We ran DFT-PBEsol on HfZrTi2O8 (space group Pm) and found that its average nearest-neighbor distance around Hf (CN = 5) is 2.004 Å and its average nearest-neighbor distance around Zr (CN = 5) is 2.024 Å.